Calculated properties

transition-state theory on RPBE with r2SCAN+rVV10's prefactor run on a single Ru adatom at a close-packed step of Cu(100) (remark: the same calculation in r2SCAN+rVV10 missed its lab check on barriers; the adatom is metastable, as it's lower once it enters or rearranges the surface) finished: rate per path of hopping along the step's foot (25 °C) = 650000 s⁻¹, rate per path of hopping along the step's foot (100 °C) = 1.4e+07 s⁻¹, rate per path of hopping along the step's foot (250 °C) = 4.9e+08 s⁻¹, rate per path of hopping along the step's foot (400 °C) = 3.5e+09 s⁻¹
B3LYP-D4/C-PCM with no outer waters run on [Al(C₄H₅NO₄)(H₂O)₃]⁺ in aqueous solution, octahedral, singlet, ligand bound by 1 amine N and 2 carboxyl O; ligand, in any protonation state: L-aspartate finished: O-H bond length of the most positive H = 0.973 Å, zero-point energy = 473.0 kJ/mol, coordination number of Al = 6
B2GP-PLYP-D3(BJ)//ωB97X-D3(BJ) run on gas-phase dissociation B(CH2tBu)Cl2 → B(CH2tBu)Cl + Cl (remark: not checked against measurements) finished: bond dissociation energy at 0 K = 5.07 eV
harmonic transition-state theory on rev-vdW-DF2 run on dissociation of adsorbed AlClI₃ into adsorbed AlClI₂ and an adsorbed I atom on Al-terminated γ-TiAl(110) (remark: this method missed its lab check on barriers; only an estimate, as no saddle converged) finished: log10 of the backward rate constant in s⁻¹ (300 °C, per site at unit coverages) = 6.6
r2SCAN+rVV10 on rescaled rev-vdW-DF2 geometries run on Ru/Si-terminated RuSi(110) (CsCl structure) with one Si atom at a depth of 4.2 Å replaced by Ga (remark: the same calculation in rev-vdW-DF2 missed its lab check on pure metals) finished: substitution energy (Ga taken from gaseous GaH3 minus 3/2 H2, Si returned to solid Si) = -1.17 eV
ωB97M-V//r2SCAN+rVV10 run on β-phase ZrF₄(100) with a single added ZrF₄ unit, reaction Zr(acac)* + F* + Sn(acac)2(g) → Zr(acac)2* + SnF(acac)(g) at the added Zr atom (originally bonded to 6 F), A = 1.54 nm² per surface cell (remark: not checked against measurements) finished: reaction energy of the ligand's uptake = -0.77 eV
rev-vdW-DF2 run on SiH₂N(C(CH₃)(NCH(CH₃)₂))(CH(CH₃)₂) on the Co/Si-terminated CoSi(100) surface finished: shortest bond from adsorbate N to surface Co = 1.98 Å, shortest bond from adsorbate N to surface Si = 2.03 Å, shortest bond from adsorbate Si to surface Co = 2.19 Å, shortest bond from adsorbate Si to surface Si = 2.73 Å, longest C-C bond length within the adsorbate = 1.53 Å, longest C-N bond length within the adsorbate = 1.54 Å
ωB97M-V/SMD//B3LYP-D4 run on aqueous Si–O cleavage of Si(OH)₃-OH by the HF/H₃O⁺ pair, associative route in 1 M pre-associated etchant with 3 extra explicit solvent waters (remark: this method missed its lab check) finished: gas-phase electronic part of the Gibbs energy barrier at 25 °C = -24.3 kJ/mol, continuum solvation part of the Gibbs energy barrier at 25 °C = 14.9 kJ/mol, zero-point part of the Gibbs energy barrier at 25 °C = 13.6 kJ/mol, thermal enthalpy part of the Gibbs energy barrier at 25 °C = -2.7 kJ/mol, entropic (-TΔS) part of the Gibbs energy barrier at 25 °C = 57.8 kJ/mol
r2SCAN on r2SCAN+rVV10 geometries run on NH₂/NH-terminated β-Si₃N₄(0001) with 6.0 NH₂ nm⁻² and 6.0 NH nm⁻², surface N atom (bonded to 2 H and Si, and to Hf of the adsorbate; 0.1 Å above the adsorbate-free surface's top heavy atom) beside the adsorbed product of the step N-Hf(NH2)2(NEtMe)* + NH3 → N-Hf(NH2)3* + HNEtMe (earlier: Hf(NEtMe)4 binds at N-H and loses NEtMe as HNEtMe, then NH3 replaces the grafted group's NEtMe with NH2, releasing HNEtMe (twice)), θ = 0.67 nm⁻² (remark: the product may have lower forms) finished: Bader charge of N (ground state) = -1.61 e, Bader charge of N (with the core hole, counting its charge) = -1.44 e
r2SCAN+rVV10 on rescaled rev-vdW-DF2 geometries run on Br in place of one Ta atom 4.6 Å below the Ta(110) surface (remark: the same calculation in rev-vdW-DF2 missed its lab check on pure metals) finished: substitution energy (Br taken from gaseous HBr minus ½ H2, Ta returned to solid Ta) = 2.42 eV
HSE06 on r2SCAN+rVV10 geometries run on wurtzite ZnO with Mg on 50% of the cation sites, with the dopants filling adjacent basal planes in turn, stress-free, Zn24Mg24O48 cell, uniform polarization reversal through the layered hexagonal structure (remark: not checked against measurements) finished: switching barrier = 46.4 meV per formula unit
harmonic transition-state theory on r2SCAN+rVV10//rev-vdW-DF2 run on the reaction CH2OH* → CHOH* + H* on Mo(110) (remark: the same calculation in rev-vdW-DF2 missed its lab check on barriers) finished: log10 of the forward rate constant in s⁻¹ (200 °C) = 6.9, log10 of the forward rate constant in s⁻¹ (300 °C) = 8.0, log10 of the forward rate constant in s⁻¹ (400 °C) = 8.8, log10 of the backward rate constant in s⁻¹ (300 °C, per site at unit coverages) = 4.9
r²SCAN run on monoclinic ZrO₂, Al on the Zr site neighboring an O vacancy, charge state -1, at the O site coordinated by 4 Zr at 2.15–2.27 Å (remark: the vacancy's electrons may be shared out unevenly) finished: Bader charge of O (one atom 1.9 Å from the defect's centre) = -1.47 e, Bader charge of O (one atom 2.0 Å from the defect's centre) = -1.47 e, Bader charge of O (mean over 2 atoms 2.2 Å from the defect's centre) = -1.40 e, Bader charge of Zr (one atom 2.7 Å from the defect's centre, the lower in value of 2 sorts there) = 2.12 e, Bader charge of Zr (one atom 2.7 Å from the defect's centre, the higher in value of 2 sorts there) = 2.37 e, Bader charge of O (one atom 3.0 Å from the defect's centre, the lower in value of 2 sorts there) = -1.43 e
RPBE ΔSCF on r2SCAN+rVV10 geometries run on p(2×2)-O/Ir(111) (0.25 ML, fcc hollow), S atom (bonded to 3 Ir of the surface) of adsorbed atomic S, θ = 0.98 nm⁻² (remark: not checked against measurements) finished: core-level S 2p3/2 binding-energy shift (relative to S bonded to 2 H in gaseous H2S, after adding the adsorbate-free surface's work function) = -2.68 eV
HSE run on fluorite CeO₂, Zn interstitial defect (remark: r2SCAN misplaces the host's 4f levels; a lower state may be missing; the host's gap may be too narrow; this method missed its lab check) finished: transition level above valence band (+2/+1) = 3.07 eV, transition level below conduction band (+2/+1) = 0.55 eV
ωB97M-V//ωB97X-D3(BJ) run on electron-induced heterolytic cleavage CF₃SO₃H → CF₂SO₂OH⁺ + F⁻ in the gas phase, parent molecule: trifluoromethanesulfonic acid (remark: not checked against measurements) finished: thermochemical threshold energy at 0 K = 10.83 eV
r2SCAN + transition-state theory with a kT/h prefactor run on dangling bond on a silicon atom with two Si and one O nearest neighbors, in the vicinity of the SiO₂/Si(001) interface, 1.2 Å into the Si from interface 1, total charge 0, reaction: Si-H + H2O → Si-OH + H2 (remark: one path at one site in one model; the products have a lower arrangement; not checked against measurements) finished: log10 of the zero-point-corrected reverse rate per second (at 125 °C) = -0.7, log10 of the zero-point-corrected reverse rate per second (at 400 °C) = 5.1
r²SCAN run on 3C-SiC (F4̄3m), Fe on the Si site, q = +1, spin S = 1/2 finished: displacement of Fe from the lattice site = 0.00 Å
harmonic transition-state theory on RPBE//rev-vdW-DF2 run on reaction CH3O* → CH3* + O* on Si-terminated ZrSi2(021) (axes c < a < b) finished: log10 of the forward rate constant in s⁻¹ (200 °C) = -2.9, log10 of the forward rate constant in s⁻¹ (300 °C) = -0.1, log10 of the forward rate constant in s⁻¹ (400 °C) = 1.9, log10 of the backward rate constant in s⁻¹ (300 °C, per site at unit coverages) = -10.9
TASK on r2SCAN geometries run on ZnSe (F-43m), coherent twin boundary on (111), a rotation twin, under 2% compressive biaxial strain in the plane, repeated every 36 Å (remark: not checked against measurements; a shift away from the gap comes only from the repetition) finished: calculated band gap narrowing = -0.003 eV, valence band edge relative to the perfect crystal's = 0.002 eV, conduction band edge relative to the perfect crystal's = 0.005 eV
PBEsol ΔSCF on r2SCAN+rVV10 geometries run on Si₀.₅Ge₀.₅(100)-(2×1):H with one H per dimer atom, Br atom (bonded to Ge of the surface) of reacted Br2 (split into Br (on Ge) and Br (on Si)), θ = 0.82 nm⁻² (remark: its lab check passed, but had no case like this; one random arrangement of the alloy; other products may be lower) finished: core-level Br 3d5/2 binding energy (from the vacuum level of the adsorbate-free surface, calibrated to one measured line) = 73.53 eV
r²SCAN run on amorphous multicomponent oxide with In, Ga and Zn cations in a mole ratio of 2:3:1, Zn atom (bonded to 4 O at 1.92 to 2.06 Å), defect-free, melt-quenched sample 1 (remark: such values missed their lab check; a learned potential made the glass) finished: quadrupole coupling C_Q of ⁶⁷Zn = -18.3 MHz, field-gradient asymmetry η = 0.35
ωB97M-V//r2SCAN+rVV10 run on atomic O adsorbed on hydroxylated tetragonal SrTiO3(001), SrO-ended, with 3.3 OH that bridge two Sr and 3.3 lattice OH per nm², θ = 0.83 nm⁻² (remark: not checked against measurements; the real surface's reconstruction is left out; the surface is metastable, as it has a lower form; a bond of the surface opens) finished: adsorption energy (negative if bound) = -2.46 eV, adsorption energy (against half a free O2 molecule) = 0.21 eV
LAK on r2SCAN geometries run on amorphous multicomponent oxide with In, Ga and Zn cations in a mole ratio of 1:3:2, O atom (bonded to 2 Ga and 1 Zn; 3.28 Å from the defect) at an O vacancy (charge +2; the missing O was bonded to 2 In and 2 Zn; nearest metals In at 2.0 Å, In at 2.2 Å, Zn at 2.7 Å, Zn at 3.2 Å and Zn at 3.7 Å) (remark: such values missed their lab check; a learned potential made the glass) finished: quadrupole coupling C_Q of ¹⁷O = 5.56 MHz